Computed values

| Formula | Symmetry | Case | Method | Result |
|---|---|---|---|---|
| Fe2Pt2PdNi2 | C2/m | +1% uniaxial strain along [001], other dimensions held | PBEsol+DMFT | largest lasting magnetic moment of any d shell in the paramagnetic regime 2.600 Bohr magnetons; largest instantaneous d-shell magnetic moment 2.822 Bohr magnetons |
| Ag3 Ru1 Sc4 | P4/mmm, #123 | - | PBEsol+DMFT | largest lasting magnetic moment of any d shell in the paramagnetic regime 0.000 Bohr magnetons; largest instantaneous d-shell magnetic moment 1.438 Bohr magnetons; quasiparticle mass renormalisation 1.008 |